According to HSE, a complex of an interstitial hydrogen atom and yttrium at the zirconium position in ZrHfO4 in Pc (polar orthorhombic phase, Hf and Zr in alternate (001) planes, charge -1, spin 1/2, about C1 symmetry, nucleus: O with 1 H at 1.01 Å, 2 Hf at 2.11 to 2.25 Å and 1 Y at 2.36 Å, 3.32 Å from the atom with the most spin) (remark: this charge is never the stable one) has an isotropic ¹⁷O hyperfine coupling a of -83.2 MHz, an axial ¹⁷O hyperfine coupling b (A∥ = a + 2b) of -11.5 MHz, a quadrupole coupling eQVzz/h of ¹⁷O of -6.13 MHz, a field-gradient asymmetry η of 0.34, a net spin on the atom (in its Voronoi cell) of 0.070 electrons and a net s spin on the atom (in its PAW sphere) of 0.009 electrons.